{"compound": "Cs2TlInCl4", "space_group": "P2/m", "system": "on the lattice of Cs2TlInBr4", "method": "PBEsol", "minimum optical phonon frequency ω_min at the Γ point (imaginary modes negative) [cm-1]": -40.62}
{"compound": "Au-Ag compound AuAg4", "space_group": "#87", "system": "external pressure of 5 GPa", "method": "PET-OMat-S (machine-learned potential)", "minimum optical phonon frequency ω_min at the Γ point (imaginary modes negative) [cm-1]": 90.74}
{"compound": "iridium germanide IrGe2", "space_group": "#58", "method": "HSE12s", "minimum optical phonon frequency ω_min at the Γ point (imaginary modes negative) [cm-1]": 68.16}
{"compound": "K2AuBr2Cl2", "space_group": "#65", "method": "PET-OMAD-S (machine-learned potential)", "minimum optical phonon frequency ω_min at the Γ point (imaginary modes negative) [cm-1]": 46.99}